lone Zr adatom on stepped Ti(0001) at the B step (triangular microfacet) | PBEsol | closest Ti contact distance at the base of the step: 2.53 Å | absolute Hirshfeld spin moment at the foot of the step: 0.00 μ_B